Calculated properties

According to DFT-PBE, Ca3MnAl9Si5 (P-62m) has a lattice parameter a of 6.779 angstrom and a length of lattice vector c of 8.228 angstrom.

At the PBE+U level, hexagonal CrScMg4O7 (P6_3/mmc, #194) shows a lattice parameter a of 3.317 angstrom and a length of lattice vector c of 32.65 angstrom.

According to DFT (LDA), monoclinic In4PAsSb2 (C2, #5) has a lattice parameter a of 8.781 angstrom, a b of 12.31 angstrom, a length of lattice vector c of 6.211 angstrom, a ρ of 5.657 g/cm³ and a mean distance to the closest neighbouring atom of 2.616 angstrom.

At the DFT-PBEsol level, Ru3Ir2Co (C2/m) shows a lattice parameter a of 8.796 angstrom, a b of 2.659 angstrom, a length of lattice vector c of 7.430 angstrom, a ρ of 15.79 g/cm³, a mean distance to the closest neighbouring atom of 2.597 angstrom and an angle between the a and c axes of the conventional cell of 115.4 degrees.

According to DFT-PBE, tetragonal Ti2PN (P4/mmm, #123) (at 9 GPa) has a lattice parameter a of 3.243 angstrom, a length of lattice vector c of 4.606 angstrom, a ρ of 4.823 g/cm³, a mean distance to the closest neighbouring atom of 2.293 angstrom, a minimum first-shell coordination distance d_min of Ti of 2.293 angstrom and a maximum first-shell bond length around titanium of 2.303 angstrom.

According to DFT-PBEsol, Pb6O (P-31c) (-1% biaxial strain in the (0001) plane) has a lattice parameter a of 6.006 angstrom, a length of lattice vector c of 11.78 angstrom, a ρ of 11.36 g/cm³, a mean distance to the closest neighbouring atom of 2.531 angstrom, a minimum first-shell coordination distance d_min of O of 2.531 angstrom and a maximum first-shell bond length around oxygen of 2.531 angstrom.

According to DFT-PBEsol, trigonal AlIn5Pt3 (P3m1, #156) (-1% uniaxial strain along [0001]) has a lattice parameter a of 4.431 angstrom, a length of lattice vector c of 11.02 angstrom, a ρ of 10.51 g/cm³, a mean distance to the closest neighbouring atom of 2.688 angstrom, a minimum first-shell coordination distance d_min of Al of 2.613 angstrom and a maximum first-shell bond length around aluminum of 2.694 angstrom.

According to DFT-PBEsol, LaScSi2O7 (C2) (at 8 GPa) has a lattice parameter a of 6.850 angstrom, a b of 8.430 angstrom, a length of lattice vector c of 4.606 angstrom, a ρ of 4.450 g/cm³, a mean distance to the closest neighbouring atom of 1.720 angstrom and a minimum first-shell coordination distance d_min of La of 2.309 angstrom.

At the DFT-PBE level, monoclinic In2CuAgSe4 (C2, #5) shows a lattice parameter a of 8.503 angstrom, a b of 12.02 angstrom, a length of lattice vector c of 6.013 angstrom, a ρ of 5.478 g/cm³ and a mean distance to the closest neighbouring atom of 2.529 angstrom.

According to DFT-PBEsol, MgAgSb (F-43m) has a lattice parameter a of 6.471 angstrom, a ρ of 6.224 g/cm³, a mean distance to the closest neighbouring atom of 2.802 angstrom, a minimum first-shell coordination distance d_min of Sb of 2.802 angstrom and a maximum first-shell bond length around antimony of 2.802 angstrom.

At the DFT-PBEsol level, monoclinic TiHfO4 (P2_1, #4) (-1.5% biaxial strain in the (001) plane) shows a lattice parameter a of 4.859 angstrom, a b of 4.949 angstrom, a length of lattice vector c of 5.163 angstrom, a ρ of 7.861 g/cm³, a mean distance to the closest neighbouring atom of 1.971 angstrom and a minimum first-shell coordination distance d_min of Hf of 2.005 angstrom. Measurements on unstrained TiHfO4 (Pbcn) find a density of 7.21 g/cm³.

At the DFT-PBEsol level, rhombohedral CuNiCo2 (R3m, #160) (+0.8% biaxial strain in the (10-10) plane) shows a lattice parameter a of 2.453 angstrom, a length of lattice vector c of 24.45 angstrom, a ρ of 9.322 g/cm³, a mean distance to the closest neighbouring atom of 2.431 angstrom, a minimum first-shell coordination distance d_min of Ni of 2.453 angstrom and a maximum first-shell bond length around nickel of 2.522 angstrom.

According to DFT-PBEsol, orthorhombic Ni3CoTi2Si6 (Amm2, #38) (+3% uniaxial strain along [001]) has a lattice parameter a of 3.818 angstrom, a b of 10.86 angstrom, a length of lattice vector c of 7.930 angstrom, a ρ of 5.040 g/cm³, a mean distance to the closest neighbouring atom of 2.341 angstrom and a minimum first-shell coordination distance d_min of Ni of 2.335 angstrom.

At the DFT-PBEsol level, rhombohedral SrSiSb (R3, #146) (at 1 GPa) shows a lattice parameter a of 10.21 angstrom, a length of lattice vector c of 11.32 angstrom, a ρ of 4.626 g/cm³, a mean distance to the closest neighbouring atom of 2.744 angstrom, a minimum first-shell coordination distance d_min of Sr of 3.088 angstrom and a maximum first-shell bond length around strontium of 3.732 angstrom.

According to DFT-PBE, monoclinic Ni3PtSi4 (Pm, #6) (+1.5% uniaxial strain along [010]) has a lattice parameter a of 5.253 angstrom, a b of 3.488 angstrom, a length of lattice vector c of 5.710 angstrom, a ρ of 7.673 g/cm³, a mean distance to the closest neighbouring atom of 2.322 angstrom and a minimum first-shell coordination distance d_min of Pt of 2.387 angstrom.

At the PBE+D3(BJ) level, hexagonal WNbS2Se2 (P-6m2, #187) (+2% biaxial strain in the (0001) plane) shows a lattice parameter a of 3.337 angstrom, a length of lattice vector c of 12.31 angstrom, a ρ of 6.974 g/cm³, a mean distance to the closest neighbouring atom of 2.513 angstrom, a minimum first-shell coordination distance d_min of W of 2.450 angstrom and a maximum first-shell bond length around tungsten of 2.450 angstrom.